Compound  Symmetry  Case  Method  Remark  Result
Hg2Zn3S4Se  Imm2, orthorhombic  -  Stillinger-Weber (force field)  -  bulk modulus 74 GPa
thortveitite-type Sc2Si2O7  -  (110) surface plane, film thickness 15.2 Å  DFT (PBEsol)  -  electron affinity 3.14 eV
CsCuO  Cmcm  -  GLLB-SC  -  calculated smallest direct gap 3.320 eV
PbAl2O4  Ama2  Ga substituting for Al, 1 in 12  DFT (PBEsol)  -  lattice constant a 8.474 Å; lattice constant b 9.224 Å; lattice constant c 5.107 Å; mean distance from the doped site to its 4 nearest neighbours 1.839 Å; change in volume per atom 0.522 %
TiIrO4  Pmmm, orthorhombic  N substitutional on O (N_O) (next to 1 Ir and 2 Ti), 1 out of 16  SevenNet-l3i5 (machine-learned potential)  -  substitution energy 3.35 eV
rutile GeO2  -  (001) surface plane, film thickness 4.4 Å  HSE06@PBE  -  ionization energy 8.32 eV
Ta2GeTe  Imm2, orthorhombic  -  PET-OMat-S (machine-learned potential)  -  volume 19.7 Å³/atom
Li4Mn3FeAs4O16  Pm, monoclinic  -  DFT (PBE)  not the ground state  calculated band gap 0.22 eV